According to HSE06, AgCu5 intermetallic (#65) has a density of states within about 0.2 eV of the Fermi level of 0.228 states/eV per atom.
At the HSE06 level, HfTaTi2N4 (hafnium tantalum titanium nitride) (#139) (on the lattice of HfZrTi2N4) shows a density of states within about 0.2 eV of the Fermi level of 0.364 states/eV per atom.
At the r²SCAN+rVV10 level, Ti2AgH2 (titanium silver hydride) (#139) shows a density of states within about 0.2 eV of the Fermi level of 0.661 states/eV per atom.
According to LDA, TiMoZnAl intermetallic (#47) (on the lattice of TiMoAuAl) has a density of states within about 0.2 eV of the Fermi level of 0.563 states/eV per atom and a mean Fermi velocity of 4.050 10⁵ m/s.
According to r2SCAN, MgNa2SbH (#123) has a density of states within about 0.2 eV of the Fermi level of 0.125 states/eV per atom.
At the PBEsol level, AuSn2 intermetallic (#58) (+3% biaxial strain in the (010) plane) shows a density of states within about 0.2 eV of the Fermi level of 0.453 states/eV per atom, an energy relative to the unstrained cell of 7.519 meV/atom and a mean in-plane stress, positive in tension of 0.554 GPa.
According to LDA, ScPd2Ga (P4/mmm) has a density of states within about 0.2 eV of the Fermi level of 0.541 states/eV per atom and a mean Fermi velocity of 4.934 10⁵ m/s.
At the AM05 level, Zr2VAuN (P4/mmm) shows a density of states within about 0.2 eV of the Fermi level of 0.761 states/eV per atom.
At the PBEsol+SOC level, gray antimony (Sb) (remark: doubtful: the k-mesh, or the interpolation on it, may be too coarse) shows a density of states within about 0.2 eV of the Fermi level of 0.069 states/eV per atom.
At the rVV10 level, NiPtAl2 intermetallic (#123) (-1.6% uniaxial strain along [001]) shows a density of states within about 0.2 eV of the Fermi level of 0.419 states/eV per atom, a mean Fermi velocity of 6.726 10⁵ m/s, an energy relative to the unstrained cell of 0.757 meV/atom and a uniaxial stress, positive in tension of -0.798 GPa.
At the PBEsol level, WRuIrRh (Pmmm) (on the lattice of WRuIrCo) shows a density of states within about 0.2 eV of the Fermi level of 0.443 states/eV per atom, a mean Fermi velocity of 5.980 10⁵ m/s, a Drude plasma energy (mean over directions) of 6.078 eV and a resistivity times mean free path, ρλ (mean over directions) of 9.914 10⁻¹⁶ Ω m².
At the r2SCAN level, CaRhSi5 (calcium rhodium silicide) (#123) shows a density of states within about 0.2 eV of the Fermi level of 0.311 states/eV per atom.
According to HSE06, Nb2GaC (R-3m) has a density of states within about 0.2 eV of the Fermi level of 0.349 states/eV per atom and a mean Fermi velocity of 5.986 10⁵ m/s.
According to SCAN+rVV10, HfPtSi (P63mc) has a density of states within about 0.2 eV of the Fermi level of 0.194 states/eV per atom.
At the vdW-DF-cx+SOC level, HfMnIrRh intermetallic (#216) shows a density of states within about 0.2 eV of the Fermi level of 0.327 states/eV per atom, a largest spin moment on one atom of 3.808 μB and a largest orbital moment on one atom, in size of 0.043 μB.
According to vdW-DF3-opt1, CsCo2P2 (cesium cobalt phosphide) (#139) has a density of states within about 0.2 eV of the Fermi level of 0.443 states/eV per atom.
At the SCAN level, Sc2TeSe (#187) shows a density of states within about 0.2 eV of the Fermi level of 0.656 states/eV per atom, a mean Fermi velocity of 2.949 10⁵ m/s and an energy relative to the P63/mmc structure of 65.63 meV/atom.
At the PBEsol level, Pd5Au2Cu (I4/mmm) (remark: doubtful) shows a density of states within about 0.2 eV of the Fermi level of 0.938 states/eV per atom.
At the LDA level, LaSn2 intermetallic (#164) shows a density of states within about 0.2 eV of the Fermi level of 0.699 states/eV per atom and a mean Fermi velocity of 5.344 10⁵ m/s.
According to PBEsol, Ca2La4Hf2ON (I4/mmm) has a density of states within about 0.2 eV of the Fermi level of 1.191 states/eV per atom, a shear modulus (Hill average) of 33.71 GPa, a Young's modulus (Hill average) of 85.64 GPa, an elastic constant C11 of 110.2 GPa, an elastic constant C12 of 40.03 GPa and an elastic constant C13 of 40.03 GPa.
At the BEEF-vdW level, W5Ag intermetallic (#65) (+2% biaxial strain in the (001) plane) shows a density of states within about 0.2 eV of the Fermi level of 0.944 states/eV per atom, an energy relative to the unstrained cell of 16.58 meV/atom and a mean in-plane stress, positive in tension of 7.565 GPa.
According to r2SCAN, In2GaBi3 (I-4m2) has a density of states within about 0.2 eV of the Fermi level of 0.072 states/eV per atom.
At the r2SCAN level, Ca2Au3Si (calcium gold silicide) (#166) shows a density of states within about 0.2 eV of the Fermi level of 0.341 states/eV per atom.
At the AM05 level, VRh2Ni (P4/mmm) shows a density of states within about 0.2 eV of the Fermi level of 0.979 states/eV per atom and a mean Fermi velocity of 2.653 10⁵ m/s.
According to HSE06, HfTiMoNi intermetallic (#216) has a density of states within about 0.2 eV of the Fermi level of 0.365 states/eV per atom, a mean Fermi velocity of 4.342 10⁵ m/s, a shear modulus (Hill average) of 79.52 GPa, a Young's modulus (Hill average) of 206.5 GPa, an elastic constant C11 of 302.7 GPa and an elastic constant C12 of 104.4 GPa.
At the PBEsol level, Hf2NbC3 (hafnium niobium carbide) (#164) shows a density of states within about 0.2 eV of the Fermi level of 0.266 states/eV per atom, a shear modulus (Hill average) of 205.4 GPa, a Young's modulus (Hill average) of 492.8 GPa, an elastic constant C11 of 539.7 GPa, an elastic constant C12 of 130.8 GPa and an elastic constant C13 of 150.3 GPa.
At the HISS level, AgCoPd2As2 (silver cobalt palladium arsenide) (#115) (on the lattice of RhCoPd2As2) (remark: doubtful: the cell isn't fully relaxed) shows a density of states within about 0.2 eV of the Fermi level of 0.361 states/eV per atom, a spin polarisation near the Fermi level of -3.48 % and a largest spin moment on one atom of 2.141 μB.
According to SCAN, La2AgCd3 intermetallic (#187) (at 1.5 GPa) has a density of states within about 0.2 eV of the Fermi level of 0.648 states/eV per atom.
At the WC level, SrGa2Ge2 (strontium gallium germanide) (#164) shows a density of states within about 0.2 eV of the Fermi level of 0.211 states/eV per atom.
At the HSE06 level, Sc2SbS (#160) shows a density of states within about 0.2 eV of the Fermi level of 0.544 states/eV per atom and a mean Fermi velocity of 3.515 10⁵ m/s.
According to vdW-DF2, TiW6 intermetallic (#166) has a density of states within about 0.2 eV of the Fermi level of 0.447 states/eV per atom.
At the TPSS level, 1T-PdS2 (P-3m1) shows a density of states within about 0.2 eV of the Fermi level of 0.303 states/eV per atom and a mean Fermi velocity of 3.876 10⁵ m/s.